O_i in a TiN(001)/a-ZrO2/TiN(001) stack with 5.2 extra O atoms/nm², 2.3 Å inside the electrode from interface 1, 8.6×10¹³ per cm²
functional: PBEsol
remark: one site in one model; the defect moves or rebonds away from this site; includes a wider rearrangement of the stack; not checked against measurements
formation energy at the metal gate Fermi level, chemical potential from O2 molecules: -0.42 eV

isolated neutral Ru–W atom pair, lowest electronic state found, spin-unrestricted
functional: scalar-relativistic r2SCAN
⟨S²⟩(R = 0.8 Å): 2.58
⟨S²⟩(R = 0.9 Å): 2.29
⟨S²⟩(R = 1 Å): 2.20
⟨S²⟩(R = 1.1 Å): 2.21
⟨S²⟩(R = 1.2 Å): 2.01
⟨S²⟩(R = 1.3 Å): 2.01

ZrO2 in the polar orthorhombic Pca2_1 structure with Y replacing 12.5% and Ti replacing 6.25% of the cations, charge-balanced by vacancies on 3.12% of the O sites, stress-free, one quasi-random Zr26Y4Ti2O62 cell, lowest unconstrained path found for polarization reversal in 32 formula units
functional: PBEsol
remark: not checked against measurements; the polar phase is strongly distorted
energy barrier to polarisation reversal, ΔE_b: 52.0 meV per formula unit

otherwise chlorine-covered germanium (001)-(2×1) surface, reaction Si2H6(g) → Si2H5* + H* (dissociative adsorption) at the two atoms of one dimer (bare Ge and bare Ge), 2.56 nm² cell
functional: r2SCAN+rVV10
zero-point vibrational contribution to the activation energy out of the adsorbed precursor state: -0.05 eV
ZPE correction to the apparent activation barrier, measured from the separated reactants: 0.00 eV
zero-point vibrational contribution to ΔE_ads in the pre-reaction state: 0.05 eV
change in zero-point energy from the separated reactants to the product: 0.05 eV

clean monoclinic HfO2(-111) surface, surface Hf atom (bonded to 6 O and H; 1.1 Å below the adsorbate-free surface's top heavy atom) beside intact adsorbed B2H6, coverage 0.76 per nm²
functional: r2SCAN ΔSCF on r2SCAN+rVV10 geometries
remark: its lab check passed, but had no case like this; its calibration, in a metal, may not carry over; at best metastable, as a reacted form is lower; less sure for a transition metal in a compound
E_B(Hf 4f7/2) (adsorbate-free surface E_vac = 0, calibrated to one experimental line): 21.79 eV

gas-phase dissociative ionization e⁻ + SiHEt3 → SiEt3 + H⁺ + 2 e⁻
functional: r2SCAN-D4//ωB97X-D3(BJ)
remark: not checked against measurements
thermochemical reaction threshold ΔE(0 K): 17.41 eV

c-boron nitride, boron vacancy (V_B), charge 0, spin 3/2, about Td symmetry, nucleus: N with 4 B at 1.56 to 1.58 Å, 2.45 Å from the atom with the most spin, mean of 12 alike
functional: PBEsol on HSE06 geometries
a_iso(¹⁴N): 1.94 MHz
b(¹⁴N) in A∥ = a + 2b: 0.91 MHz
quadrupolar coupling constant C_Q for nitrogen-14: 0.23 MHz
Voronoi spin population of the atom: 0.043 electrons

non-crystalline In–Ga–Zn oxide with [In]:[Ga]:[Zn] = 5:1:3, In atom (neighbours O at 2.12, 2.13, 2.16, 2.18, 2.23 and 2.39 Å; nearest metal In at 3.08 Å; 4.46 Å from the defect) at an O vacancy (charge +1; the missing O was bonded to 3 In and 1 Zn; nearest metals In at 1.9 Å, In at 2.1 Å, In at 2.7 Å, Zn at 2.7 Å and In at 3.6 Å)
functional: LAK on r2SCAN geometries
remark: not checked against measurements; a learned potential made the glass; it may ionize in a larger cell; the isotropic part lacks core polarization; this form is never the stable one in HSE06
isotropic hyperfine constant A_iso of ¹¹⁵In: 37.8 MHz
principal value of A(¹¹⁵In) with the smallest magnitude: 36.1 MHz
¹¹⁵In hyperfine coupling tensor principal component (intermediate in magnitude): 36.6 MHz
¹¹⁵In hyperfine coupling tensor principal component (largest in magnitude): 40.9 MHz

reactant complex of the gas-phase oxidative addition CuCp + Si2H6 → Cu(SiH3)2Cp, singlet
functional: PW6B95-D3(BJ)//ωB97X-D3(BJ)
remark: not checked against measurements
enthalpy minus the summed enthalpies of the isolated reactants, all at 298 K: -114.2 kJ mol⁻¹

H2O2-mediated Hf–O bond scission in the HfO2 model cluster Hf(OH)3-OHf(OH)3 in water without cleavage of the etchant's O–O bond, 3 further explicit waters, etchant at 1 mol/L, a path on which the metal first binds the new group
functional: LC-ωPBE-D3(BJ)/SMD//B3LYP-D4
remark: this method missed its lab check; includes the metal's uptake of water; the metal may hold too few waters; forms with a further bridge, which can be much lower, were left out
Gibbs energy ΔG at 25 °C of the third intermediate referenced to the separated reactants (uncleaved bond, new ligand other than water at the metal centre): -86.8 kJ mol⁻¹
Gibbs free energy of the fourth transition state (2 H transfers) relative to the separated reactants at 25 °C: -35.5 kJ mol⁻¹
Gibbs energy of the fourth intermediate relative to the separated reactants (with the bond whole and a new group other than water on the metal, 25 °C): -41.2 kJ/mol
G(TS5, Hf–O cleavage) − G(separated reactants) at 25 °C: -34.4 kJ mol⁻¹
free energy of the product complex with respect to the isolated reactants at 25 °C: -47.8 kJ mol⁻¹

H-terminated Si(111) (one H per surface Si atom), etch step (*Si)GeHF2 + HF(g) → *SiH + GeHF3(g) (HF breaking the last Ge-Si back bond), 1.15 nm² cell
functional: r2SCAN+rVV10
remark: this method missed its lab check on barriers
E_act (adsorbed reactants → TS): 1.81 eV
barrier height relative to the separated reactants: 1.43 eV
reverse barrier from the adsorbed products: 1.69 eV

isolated Cl adatom on Ir(111)
functional: r2SCAN+rVV10
nearest-neighbor Ir distance at the lowest-energy site: 2.49 Å
adatom height at the lowest-energy site, relative to the outermost atom of the clean surface: 1.92 Å
Bader charge at the preferred adsorption site: -0.37 e
abs(μ_spin) on the adatom (Hirshfeld, lowest site): 0.00 μB
hcp-site energy referenced to the fcc site: 0.148 eV

amorphous Al2O3 with 7.2 OH per nm², reaction O-H* + SiH3Me → O-SiH2Me* + H2 (SiH3Me = methylsilane), 1.11 nm² cell
functional: optB88-vdW//r2SCAN+rVV10
remark: not checked against measurements; one patch of a glass that a learned potential made; the slab has a lower form
reaction energy between isolated reactants and isolated products, surface annealed: -0.85 eV

InGaZnO4 in the amorphous state, O atom (bonded to 2 Ga and 1 Zn; 2.82 Å from the defect) (the higher in coupling of 2 such) at an O vacancy holding one H (charge -1; as H on metal; the missing O was bonded to 2 Ga and 1 Zn; nearest metals Ga at 1.6 Å, Zn at 1.6 Å, Ga at 1.9 Å, Zn at 3.6 Å and Ga at 3.8 Å)
functional: r2SCAN
remark: such values missed their lab check; a learned potential made the glass; metals trap two of the electrons, and in HSE06 such forms are almost never as stable as charge +1; includes a lasting rearrangement of the glass
¹⁷O NMR quadrupolar coupling parameter C_Q: 4.94 MHz
EFG tensor asymmetry: 0.31

BaCu8P4 in I4/m, r2SCAN structure
functional: r2SCAN + SOC
Sharvin conductance per unit area through the (001) plane: 0.481 ×10¹⁵ S/m²
Sharvin conductance per unit area through the (100) plane: 0.258 ×10¹⁵ S/m²
Sharvin conductance per unit area through the (110) plane: 0.263 ×10¹⁵ S/m²
Sharvin conductance per unit area through the (101) plane: 0.465 ×10¹⁵ S/m²
Sharvin conductance per unit area through the (111) plane: 0.452 ×10¹⁵ S/m²

dissociation of adsorbed COH into adsorbed CO and H on Ni(111)
functional: harmonic transition-state theory on rev-vdW-DF2
remark: this method missed its lab check on barriers
log10(k_f/s⁻¹) at 200 °C: 4.2
log10(k_f/s⁻¹) at 300 °C: 5.7
log10(k_f/s⁻¹) at 400 °C: 6.8
log10 of the reverse rate coefficient in s⁻¹ per surface site at 300 °C, for unit coverages of the reacting species: -3.8